Calculated properties

* rhombohedral LaAlO3 (space group R-3c), interstitial Mo: r2SCAN meta-GGA (remark: this charge state isn't settled) Mo–O nearest-neighbour bond length for charge +2 2.01 Å, Mo–O nearest-neighbour bond length for charge +1 2.04 Å